Task: estimate the r2SCAN result for the (100) facet of NbAsO5 (No. 85) (13.2 Å thick film).
Answer: surface formation energy 1.14 J m⁻²

Task: estimate the MEAM (force field) result for the (10-10) facet of Pt5Ni (No. 189) (16.3 Å thick film).
Answer: surface formation energy 2.22 J m⁻²

Q: What does HSE06 give for the (10-10) facet of AuAg (No. 164) (9.9 Å thick film) (remark: doubtful: it includes the strain energy of another functional's geometry)?
A: The surface formation energy is 0.80 J m⁻².

Q: What does mBEEF give for the (100) facet of MgAg2GeTe4 (No. 121) (15.8 Å thick film) (remark: doubtful: it includes the strain energy of another functional's geometry)?
A: The surface formation energy is 0.40 J m⁻².

Q: What does PET-OMat-S (machine-learned potential) give for the (101) facet of Hf5PtZn4 (No. 123) (12.9 Å thick film)?
A: The surface formation energy is 1.59 J m⁻².

Q: What does PBEsol give for the (100) facet of In2Se (No. 12) (9.1 Å thick film)?
A: The surface formation energy is 0.37 J m⁻².

Q: What does MACE-MPA-0 (machine-learned potential) give for the (010) surface of MnBSi (P21/m) (4.3 Å film)?
A: The surface formation energy is 1.72 J m⁻².

Task: estimate the optB86b-vdW result for the (110) facet of CrMnAl2 (No. 99) (4.1 Å thick film) (remark: doubtful: it includes the strain energy of another functional's geometry).
Answer: surface formation energy 2.48 J m⁻²